Calculated properties

At the DFT-r2SCAN level, Sn on Ga's site in zinc-blende GaP in F-43m (charge +1) shows a Sn displacement from the ideal lattice site of 0.00 Å.

At the DFT-r2SCAN level, a Sn substitutional on Al (Sn_Al) in cubic aluminum arsenide (q = +1) shows a Sn displacement from the ideal lattice site of 0.00 Å.

At the DFT-r2SCAN level, a Sn substitutional on Hf (Sn_Hf) in monoclinic hafnia (neutral charge state) shows a Sn displacement from the ideal lattice site of 0.06 Å.